Simulation summary

H₃PO₄-mediated Ge–Si bond hydrolysis in Ge(OH)₃–SiH₃ (SiGe cluster model) in water, 3 further explicit waters, etchant at 1 mol/L, direct path with no adduct
functional: LC-ωPBE-D3(BJ)/SMD//B3LYP-D4
remark: this method missed its lab check
ΔG(separated reactants → reactant complex) at 25 °C: 16.7 kJ/mol
Gibbs free energy of the transition state (Ge–O formation, Ge–Si cleavage, 3 H transfers) relative to the separated reactants at 25 °C: 189.8 kJ/mol
Gibbs free energy change from the separated reactants to the product complex at 25 °C: -4.0 kJ/mol

Si–O bond cleavage in the silicon oxynitride cluster model Si(OH)₃-OSi(NH₂)₃ by OH⁻ in aqueous solution, 3 further explicit waters, etchant at 1 mol/L, associative path
functional: PBE0-D3(BJ)/SMD//B3LYP-D4
remark: this method missed its lab check; the change with temperature is unreliable
log10 of the Eyring rate constant per bond (s⁻¹) at 80 °C and 1 M etchant: 3.3